Computed values

With rev-vdW-DF2, we obtain for the Al/Ru-terminated RuAl(110) slab with S substituted for one of its top-layer Ru atoms (S relaxes off the site) (remark: metastable, as the impurity lies lower away from the site) a S height above the topmost atoms of the clean surface of 1.33 Å, an off-site displacement of S of 1.91 Å, a shortest S–Ru distance of 2.30 Å, a shortest S–Al distance of 2.41 Å, a Bader charge on S of -1.07 e and a largest host-lattice atomic displacement u_max of 0.25 Å.

With rev-vdW-DF2, we obtain for substitutional S at a site 4.5 Å below the Ti(0001) surface (remark: magnetic, but relaxed without spin) a S height above the topmost atoms of the clean surface of -4.55 Å, an off-site displacement of S of 0.35 Å, a shortest S–Ti distance of 2.56 Å, a Bader charge on S of -1.57 e and a largest host-lattice atomic displacement u_max of 0.62 Å.

With rev-vdW-DF2, we obtain for the S_Ni defect 0.1 Å beneath the Ni/Si-terminated (010) surface of NiSi (axes b < a < c, S relaxes off the site) (remark: metastable, as the impurity lies lower away from the site) a S height above the topmost atoms of the clean surface of 0.84 Å, an off-site displacement of S of 2.02 Å, a shortest S–Si distance of 2.20 Å, a shortest S–Ni distance of 2.49 Å, a Bader charge on S of -1.09 e and a largest host-lattice atomic displacement u_max of 0.56 Å.

Calculations on the CoAl(110) slab with one S atom substituted at the Co site 0.2 Å below its Al/Co-terminated surface (S relaxes off the site) with rev-vdW-DF2 yield a S height above the topmost atoms of the clean surface of 1.34 Å, an off-site displacement of S of 2.06 Å, a shortest S–Co distance of 2.19 Å, a shortest S–Al distance of 2.40 Å, a Bader charge on S of -1.14 e and a largest host-lattice atomic displacement u_max of 0.13 Å.

With rev-vdW-DF2, we obtain for S at a subsurface interstitial site of Al-terminated Al₃Ta(110) (1.4 S atoms/nm², most stable site 2.15 to 5 Å deep) (remark: metastable, as a structure with a displaced host atom lies over 1 eV lower) a S height above the topmost atoms of the clean surface of -5.19 Å, a shortest S–Al distance of 2.08 Å, a shortest S–Ta distance of 2.32 Å and a Bader charge on S of -2.04 e.

With rev-vdW-DF2, we obtain for subsurface S interstitial at the Si-terminated (112) surface of tetragonal WSi₂ (1.2 S atoms/nm², most stable site up to 2.15 Å deep) (remark: metastable, as a structure with a displaced host atom lies over 1 eV lower) a S height above the topmost atoms of the clean surface of -1.91 Å, a shortest S–Si distance of 2.18 Å, a shortest S–W distance of 2.25 Å and a Bader charge on S of -1.40 e.

With rev-vdW-DF2, we obtain for S substituted for one Ta atom 3.3 Å beneath the N-terminated (101̄1) surface of ε-TaN a S height above the topmost atoms of the clean surface of -2.81 Å, an off-site displacement of S of 0.71 Å, a shortest S–N distance of 2.20 Å, a shortest S–Ta distance of 2.27 Å, a Bader charge on S of -0.40 e and a largest host-lattice atomic displacement u_max of 0.22 Å.